## GeP2Se6 in R3
r2SCAN+rVV10 results
hole mass (in the ab plane): 1.0 m_e
hole mass (along c): 17 m_e

## BaCdNiF6 in P-31c
r2SCAN+U results
hole mass (in the ab plane): 47 m_e

## Rb2MgNpS4 in P2/m
r2SCAN+rVV10 results
hole mass (at 5° from a): 2.0 m_e
hole mass (along b): 2.5 m_e
hole mass (at 5° from the normal to the ab plane): 8.1 m_e

## Sr2GeP2 in P21/c
r2SCAN+rVV10 results
hole mass (at 9° from the normal to the ab plane): 0.76 m_e
hole mass (at 9° from a): 1.4 m_e
hole mass (along b): 1.9 m_e

## CuTiF6 in P-1
DFT (r2SCAN) results
hole mass (at 22° from [1−10]): 7.9 m_e
hole mass (at 8° from a): 16 m_e

## AgMoF6 in P-1
r2SCAN+U results
hole mass (at 12° from [10−1]): 1.7 m_e
hole mass (at 21° from [101]): 3.1 m_e
hole mass (at 3° from the normal to the ac plane): 14 m_e

## FeHP2O7 in P21/c
r2SCAN+U results
hole mass (at 3° from a): 4.3 m_e
hole mass (at 3° from the normal to the ab plane): 5.7 m_e
hole mass (along b): 7.4 m_e

## SrAs in Pbca
r2SCAN+rVV10 results
hole mass (along b): 0.40 m_e
hole mass (along a): 2.1 m_e
hole mass (along c): 3.5 m_e

## Li2SrSbH in Cmcm
DFT (r2SCAN) results
hole mass (along c): 0.20 m_e
hole mass (along a): 0.30 m_e
hole mass (along b): 5.4 m_e

## RbHf2Br9 in P2/c
r2SCAN+rVV10 results
hole mass (at 16° from a): 2.9 m_e
hole mass (along b): 4.4 m_e
hole mass (at 16° from the normal to the ab plane): 8.2 m_e

## C12H8AgN3O3S in P-1
r2SCAN+rVV10 results
hole mass (at 8° from a): 2.9 m_e
hole mass (at 10° from [111]): 6.0 m_e
hole mass (at 12° from [01−1]): 33 m_e

## C8H12N2O5 in P-1
r2SCAN+rVV10 results
hole mass (at 5° from [10−1]): 6.7 m_e
hole mass (at 16° from the normal to the ac plane): 25 m_e